bare (0001)-oriented ruthenium surface, surface Ru atom (bonded to 9 Ru, and to W of the adsorbate; 0.1 Å above the adsorbate-free surface's top heavy atom) beside the adsorbed product of the step WCl5 → WCl4* + Cl*, at a coverage of 0.99/nm² | RPBE ΔSCF on r2SCAN+rVV10 geometries (remark: its lab check passed, but had no case like this; the product may have lower forms) | Ru 3d5/2 core-electron binding energy (CEBE) from EF on a scale anchored to one measured line: 279.90 eV | XPS chemical shift of Ru 3d5/2 from the substrate component: -0.10 eV